Pt2Mg4SrLi3 (space group R-3m, no. 166)
functional: r2SCAN
theoretical density: 5.04 g/cc
energy above the lowest-energy combination of other phases: 65 meV per atom
cohesive energy: 2.93 eV per atom
electronic DOS g(EF): 0.48 per eV per atom

K2CuBi (space group Cmcm)
functional: r2SCAN+rVV10
theoretical density: 4.39 g/cc
energy above the lowest-energy combination of other phases: 85 meV per atom
cohesive energy: 2.42 eV per atom

Ba2SeO5 (space group I4mm, no. 107)
functional: r2SCAN
theoretical density: 5.25 g/cc
energy above the lowest-energy combination of other phases: 28 meV per atom
cohesive energy: 4.67 eV per atom

molybdenum difluoride dioxide (space group Cmcm, no. 63)
functional: r2SCAN+rVV10
theoretical density: 4.37 g/cc
energy above the lowest-energy combination of other phases: -30 meV per atom
cohesive energy: 5.14 eV per atom
expt.: MoO2F2 (phase not stated): density = 3.494 g/cm³ (298 K)